{"compound": "Ta2O5 (tantalum pentoxide)", "system": "(010)-oriented film, ca. 13 Å thick", "method": "DFT (PBE)", "ionization energy [eV]": 5.60}
{"compound": "Sn2S3Se", "space_group": "Pm, no. 6", "system": "2D slab, 1-layer", "method": "PBE+D3(BJ)", "remark": "doubtful", "ionization energy [eV]": 6.40}
{"compound": "LaYO3 (lanthanum yttrium oxide)", "space_group": "P3m1, no. 156", "system": "(11-20) surface, d_slab = 7.6 Å", "method": "HSE06@PBE", "ionization energy [eV]": 5.35}
{"compound": "3C-silicon carbide", "space_group": "F-43m, no. 216", "system": "(110) surface, slab thickness 9.2 Å, H-passivated", "method": "DFT (r2SCAN)", "ionization energy [eV]": 5.27}
{"compound": "Al2PAs", "space_group": "R3m, no. 160", "system": "(11-20) surface, d_slab = 7.9 Å", "method": "HSE06@PBE", "ionization energy [eV]": 5.95}
{"compound": "YScInN3", "space_group": "P3m1, no. 156", "system": "(11-20) surface, d_slab = 8.3 Å", "method": "DFT (r2SCAN)", "ionization energy [eV]": 3.62}
{"compound": "Hf2Se3S", "space_group": "Cm", "system": "sheet, 1 layer", "method": "PBE0@PBE", "ionization energy [eV]": 6.41}
{"compound": "orthorhombic copper germanium selenide", "system": "(100) surface, d_slab = 4.0 Å", "method": "DFT (PBEsol)", "ionization energy [eV]": 4.78}
{"compound": "Mo2SSe3", "space_group": "P21/m, no. 11", "system": "2D slab, 1-layer", "method": "optB86b-vdW", "remark": "doubtful", "ionization energy [eV]": 5.45}
{"compound": "Hg3O2Cl2", "space_group": "P21/c", "system": "(001) surface, 6.4 Å film", "method": "PBE+D4", "remark": "doubtful: the cells may differ in a second way, such as a distortion that only some of them made, so their differences needn't come from the stated change", "ionization energy [eV]": 6.58}
{"compound": "zinc blende aluminum nitride", "system": "(110) surface, d_slab = 18.6 Å", "method": "DFT (PBE)", "ionization energy [eV]": 5.66, "measured": "AlN (P63mc): ionisation energy 9.5 eV (air-exposed epitaxial film, unchanged after sputter and anneal, synchrotron ARUPS)"}
{"compound": "Cd2HgSeTe2", "space_group": "P3m1, no. 156", "system": "(11-20) surface, d_slab = 6.7 Å", "method": "DFT (PBEsol)", "ionization energy [eV]": 5.23}
{"compound": "tiemannite (mercury selenide)", "system": "(110) surface, d_slab = 13.0 Å", "method": "DFT-LDA", "ionization energy [eV]": 5.50, "measured": "HgSe (F-43m): ionisation energy 5.8 eV (photoelectric threshold)"}
{"compound": "CaSO4 (calcium sulfate)", "space_group": "F-43m, no. 216", "system": "(110) surface, d_slab = 6.0 Å", "method": "DFT (r2SCAN)", "ionization energy [eV]": 7.80}
{"compound": "SnGeSSe", "space_group": "R3m, no. 160", "system": "(11-20) surface, d_slab = 8.0 Å", "method": "DFT (PBEsol)", "ionization energy [eV]": 4.71}
{"compound": "Tl2O", "space_group": "R-3m", "system": "sheet, 2 layers", "method": "rev-vdW-DF2", "ionization energy [eV]": 4.94}
{"compound": "InGaPAs", "space_group": "Cm", "system": "(010) surface, 6.1 Å film", "method": "DFT (PBEsol)", "ionization energy [eV]": 5.14}
{"compound": "BiInI2Br4", "space_group": "P1, no. 1", "system": "2D slab, 1-layer", "method": "rVV10", "ionization energy [eV]": 6.79}
{"compound": "α-germanium", "system": "(001) surface, slab thickness 14.4 Å, H-passivated", "method": "DFT (r2SCAN)", "ionization energy [eV]": 4.74}
{"compound": "MoO3 (molybdenum trioxide)", "system": "2D slab", "method": "HSE06@PBE", "ionization energy [eV]": 9.58}
{"compound": "Al5P2As3", "space_group": "R3m, no. 160", "system": "(11-20) surface, d_slab = 8.0 Å", "method": "r2SCAN+rVV10", "ionization energy [eV]": 5.78}
{"compound": "cinnabar HgTe", "space_group": "P3121", "system": "(10-10) surface, 14.3 Å film", "method": "DFT (PBEsol)", "ionization energy [eV]": 4.90, "measured": "HgTe (F-43m): ionisation energy 5.5 eV (photoelectric threshold)"}
{"compound": "Li2HfO3 (lithium hafnate)", "space_group": "C2/m, no. 12", "system": "(100) surface, d_slab = 18.7 Å", "method": "DFT-LDA", "ionization energy [eV]": 6.29}
{"compound": "V2MoO8", "space_group": "Cm, no. 8", "system": "2D slab, 1-layer", "method": "rVV10", "remark": "doubtful", "ionization energy [eV]": 8.50}
{"compound": "CdGePAs", "space_group": "R3m, no. 160", "system": "(11-20) surface, d_slab = 4.1 Å", "method": "DFT (PBEsol)", "ionization energy [eV]": 5.51}
{"compound": "GaAlP2", "space_group": "Pmc21, no. 26", "system": "(010) surface, d_slab = 13.3 Å", "method": "DFT (r2SCAN)", "ionization energy [eV]": 5.64}
{"compound": "Ga3Al2P4As", "space_group": "Cm, no. 8", "system": "(010) surface, d_slab = 5.8 Å", "method": "DFT (PBE)", "ionization energy [eV]": 5.34}
{"compound": "Li3PS4 (lithium thiophosphate)", "space_group": "I-42m, no. 121", "system": "(100) surface, d_slab = 5.6 Å", "method": "DFT-LDA", "ionization energy [eV]": 5.60}
{"compound": "PbCdTe2", "space_group": "R-3m", "system": "(10-10) surface, 5.2 Å film", "method": "DFT (r2SCAN)", "ionization energy [eV]": 4.82}
{"compound": "Te2GeO6", "space_group": "P21/c", "system": "(010) surface, 13.8 Å film", "method": "HSE06@PBE", "ionization energy [eV]": 7.83}
{"compound": "HfTiO4", "space_group": "P21/m", "system": "(010) surface, 5.5 Å film", "method": "DFT (PBE)", "remark": "doubtful: the cell's symmetry or starting geometry may have kept it from a lower structure", "ionization energy [eV]": 7.31}
{"compound": "PbSnO2", "space_group": "P4mm, no. 99", "system": "2D slab, 2L", "method": "DFT (r2SCAN)", "remark": "doubtful", "ionization energy [eV]": 2.95}